Li2ReO3 (R-3c) was studied in DFT-r2SCAN, where its electron effective mass equals 1.00 m₀.

Within DFT-r2SCAN, Zr4InC3 (P63/mmc, #194) is found to have a shear modulus G of 115 GPa, a Young modulus of 279 GPa, a Poisson's coefficient ν of 0.21, a calculated density of 6.79 g/cm3, an inverse volume compressibility of 159 GPa and a universal elastic anisotropy index of 0.08.